## FeRhSb [F-43m, cubic]
r2SCAN results
V/N: 18.4 Å^3/atom